Calculated properties

insertion channel of the gas-phase SiH2 + WF6 reaction leading to W(SiH2F)F5 by ωB97X-D3(BJ) => ΔS_rxn at 298 K and 1 bar -129.4 J/(mol K), zero-point vibrational energy contribution to the heat of reaction 16.8 kJ/mol
ligand-exchange pathway from Ta(CH3)3Cl2 + Si2H6 to TaH(CH3)2Cl2 + CH3SiH2SiH3 in the gas phase by ωB97X-D3(BJ) => ΔS_rxn at 298 K and 1 bar 21.6 J/(mol K), zero-point vibrational energy contribution to the heat of reaction 3.5 kJ/mol
gas-phase abstraction Ir(EtCp)(chd) + CH3 → Ir(cyclo[C(CHCH3)CHCHCHCH])(chd) + CH4, chd: 1,3-cyclohexadiene by ωB97X-D3(BJ) => ΔS_rxn at 298 K and 1 bar 4.1 J/(mol K), zero-point vibrational energy contribution to the heat of reaction 1.7 kJ/mol
insertion channel of the gas-phase SiCl2 + SiH2Cl2 reaction leading to SiHCl2SiHCl2 by ωB97X-D3(BJ) => ΔS_rxn at 298 K and 1 bar -167.2 J/(mol K), zero-point vibrational energy contribution to the heat of reaction 5.7 kJ/mol
the gas-phase ligand exchange Rh(CH2CHCH2)(CO)2 + AlH3 → RhH(CO)2 + AlH2(CH2CHCH2) by ωB97X-D3(BJ) => ΔS_rxn at 298 K and 1 bar 47.8 J/(mol K), zero-point vibrational energy contribution to the heat of reaction 1.0 kJ/mol
gas-phase reaction MoH2Cp2 + Si(NH2)3 → MoHCp2 + SiH(NH2)3, second reactant: a molecular model of a K centre, which is a threefold Si with an unpaired electron; surface modeled: silicon nitride by ωB97X-D3(BJ) => ΔS_rxn at 298 K and 1 bar 1.2 J/(mol K), zero-point vibrational energy contribution to the heat of reaction 0.8 kJ/mol
gas-phase addition of H2O to VOCl3 to form V(OH)2Cl3 by ωB97X-D3(BJ) => ΔS_rxn at 298 K and 1 bar -154.0 J/(mol K), zero-point vibrational energy contribution to the heat of reaction 8.6 kJ/mol
gas-phase abstraction Ru(dmbd)(CO)3 + OH → Ru(CH3C(CH2)C(CH2)CH2)(CO)3 + H2O, dmbd: 2,3-dimethylbutadiene by ωB97X-D3(BJ) => ΔS_rxn at 298 K and 1 bar 12.1 J/(mol K), zero-point vibrational energy contribution to the heat of reaction -2.8 kJ/mol
ligand-exchange pathway from GaF3 + SiH2Cl2 to GaHF2 + SiHCl2F in the gas phase by ωB97X-D3(BJ) => ΔS_rxn at 298 K and 1 bar 9.8 J/(mol K), zero-point vibrational energy contribution to the heat of reaction -1.6 kJ/mol
gas-phase oxidative addition of NH3 to Ru(tmm)(CO)2 to give RuH(NH2)(tmm)(CO)2, tmm: trimethylenemethane by ωB97X-D3(BJ) (remark: a species has a lower, rearranged form) => ΔS_rxn at 298 K and 1 bar -146.1 J/(mol K), zero-point vibrational energy contribution to the heat of reaction 0.0 kJ/mol
gas-phase oxidative addition MoCp2 + H2O → MoHCp2(OH) by ωB97X-D3(BJ) => ΔS_rxn at 298 K and 1 bar -178.1 J/(mol K), zero-point vibrational energy contribution to the heat of reaction 12.3 kJ/mol
gas-phase reaction HfCpCl3 + HOSiH2OSiH2OH → Hf(OSiH2OSiH2OH)CpCl2 + HCl, second reactant: a molecular model of a pair of neighbouring silanols; surface modeled: silica by ωB97X-D3(BJ) => ΔS_rxn at 298 K and 1 bar -58.4 J/(mol K), zero-point vibrational energy contribution to the heat of reaction -9.1 kJ/mol
gas-phase ligand exchange WOCl4 + Al(N(CH3)2)3 → WO(N(CH3)2)Cl3 + Al(N(CH3)2)2Cl by ωB97X-D3(BJ) => ΔS_rxn at 298 K and 1 bar 29.5 J/(mol K), zero-point vibrational energy contribution to the heat of reaction 1.4 kJ/mol
vapor-phase abstraction reaction of SiHCl3 with oxygen atoms producing SiCl3 and OH by ωB97X-D3(BJ) => ΔS_rxn at 298 K and 1 bar 28.2 J/(mol K), zero-point vibrational energy contribution to the heat of reaction -2.2 kJ/mol
gas-phase reaction HfI4 + Si(OOH)(OSiH3)3 → Hf(OOSi(OSiH3)3)I3 + HI, second reactant: a molecular model of a hydroperoxide; surface modeled: silica by ωB97X-D3(BJ) (remark: the new group bends back onto the metal, which a surface may not allow) => ΔS_rxn at 298 K and 1 bar -66.7 J/(mol K), zero-point vibrational energy contribution to the heat of reaction -11.6 kJ/mol
SiH2Cl2 + CH3 → SiHCl2 + CH4 (abstraction, gas phase) by ωB97X-D3(BJ) => ΔS_rxn at 298 K and 1 bar 0.6 J/(mol K), zero-point vibrational energy contribution to the heat of reaction 14.8 kJ/mol
ligand-exchange pathway from TiBr4 + BH3 to TiHBr3 + BH2Br in the gas phase by ωB97X-D3(BJ) => ΔS_rxn at 298 K and 1 bar 35.3 J/(mol K), zero-point vibrational energy contribution to the heat of reaction -0.5 kJ/mol
the gas-phase abstraction Al(CH3)2Cl + SiCl3 → Al(CH3)2 + SiCl4 by ωB97X-D3(BJ) => ΔS_rxn at 298 K and 1 bar -26.7 J/(mol K), zero-point vibrational energy contribution to the heat of reaction -1.0 kJ/mol
ligand-exchange pathway from GeH4 + Al(CH3)3 to GeH3CH3 + AlH(CH3)2 in the gas phase by ωB97X-D3(BJ) => ΔS_rxn at 298 K and 1 bar 15.8 J/(mol K), zero-point vibrational energy contribution to the heat of reaction 2.7 kJ/mol
vapor-phase abstraction reaction of MoOCl4 with hydrogen atoms producing MoOCl3 and HCl by ωB97X-D3(BJ) => ΔS_rxn at 298 K and 1 bar 68.2 J/(mol K), zero-point vibrational energy contribution to the heat of reaction 12.5 kJ/mol
gas-phase abstraction Ir(MeCp)(cod) + OH → Ir(cyclo[CH2CH2CHCHCH2CHCHCH])(MeCp) + H2O, cod: 1,5-cyclooctadiene by ωB97X-D3(BJ) => ΔS_rxn at 298 K and 1 bar 16.9 J/(mol K), zero-point vibrational energy contribution to the heat of reaction -4.9 kJ/mol
the gas-phase oxidative addition RhCl(CO)2 + H2O → RhH(OH)Cl(CO)2 by ωB97X-D3(BJ) => ΔS_rxn at 298 K and 1 bar -150.1 J/(mol K), zero-point vibrational energy contribution to the heat of reaction 4.3 kJ/mol
the gas-phase reaction HfCpCl3 + Si(NH2)(OSiH3)3 → Hf(NHSi(OSiH3)3)Cl3 + CpH, second reactant: a molecular model of an amino group on oxide; surface modeled: silicon oxynitride by ωB97X-D3(BJ) (remark: the new group bends back onto the metal, which a surface may not allow) => ΔS_rxn at 298 K and 1 bar -38.0 J/(mol K), zero-point vibrational energy contribution to the heat of reaction -2.9 kJ/mol
the gas-phase abstraction Mo(N(CH3)2)4 + OH → Mo(CH3NCH2)(N(CH3)2)3 + H2O by ωB97X-D3(BJ) => ΔS_rxn at 298 K and 1 bar 13.0 J/(mol K), zero-point vibrational energy contribution to the heat of reaction 4.5 kJ/mol